According to r2SCAN, Pd$_{2}$Si$_{4}$TiZr (space group No. 6) ((100) in-plane biaxial strain of +2%) has a longest distance from Ti to its first shell of neighbours of 2.757 Å and a strain normal to the (100) plane of -2.168 %. At the HSE06@PBE level, a two-dimensional crystal of Bi$_{4}$CdSnTe$_{8}$ (remark: doubtful) shows an electron affinity of 4.96 eV.